Q: What does r2SCAN+rVV10 give for Hf2O3Se [P21]?
A: The bulk modulus K is 138 GPa.

Task: estimate the DFT-r2SCAN result for BiSb$_3$Zn$_2$ [P2$_1$/c, #14].
Answer: bulk modulus K 42 GPa

Q: What does r2SCAN+U give for Nd$_3$Ni$_2$O$_{14}$Sb$_3$ [C2, #5]?
A: The bulk modulus K is 171 GPa.

Q: What does DFT-r2SCAN give for GdNa$_2$Se$_4$Y [R$\bar{3}$m, #166]?
A: The bulk modulus K is 41 GPa.

Q: What does DFT-r2SCAN give for In$_2$P$_3$RbZn [Ama2, #40]?
A: The bulk modulus K is 54 GPa.

Q: What does DFT-r2SCAN give for AgAuGeSe3 [Cc]?
A: The bulk modulus K is 20 GPa.

Task: estimate the DFT-r2SCAN result for O$_6$Rh$_2$Te [Pnnm, #58].
Answer: bulk modulus K 210 GPa

Task: estimate the DFT-r2SCAN result for CoFe$_5$MnV [C2/m, #12].
Answer: bulk modulus K 161 GPa

Task: estimate the r2SCAN+rVV10 result for As$_4$K$_4$Li$_2$NiW [I222, #23].
Answer: bulk modulus K 34 GPa

Q: What does r2SCAN+rVV10 give for Tl2SiTe4 [P21/c]?
A: The bulk modulus K is 19 GPa.

When AlCTi2 (MAX phase, P63/mmc) is measured, the bulk modulus is 144 GPa.
Task: estimate the DFT-r2SCAN result for AlCTi$_2$ [P6$_3$/mmc, #194].
Answer: bulk modulus K 145 GPa

Task: estimate the r2SCAN+rVV10 result for LiBaYSe3 [Cmcm].
Answer: bulk modulus K 47 GPa